Computed values

Crystal	Case	Method	Remark	Calculated mean energy of the lowest minority-spin impurity band in the gap (above the valence band edge) [eV]	Calculated bottom of the lowest minority-spin impurity band in the gap (above the valence band edge) [eV]	Calculated top of the lowest minority-spin impurity band in the gap (above the valence band edge) [eV]	Filling of the lowest minority-spin impurity band in the gap [%]	Share on O of the lowest minority-spin impurity band in the gap [%]	Share on O's neighbors of the lowest minority-spin impurity band in the gap [%]
O-doped InAlP2 (P4̅m2), 6.25% O_P, 1.4×10²¹ cm⁻³	neutral dopants arranged periodically in an ordered alloy, fixed undoped r2SCAN cell, without spin-orbit interaction	TASK on r2SCAN geometries	not checked against measurements	1.79	1.47	1.88	0.0	8	46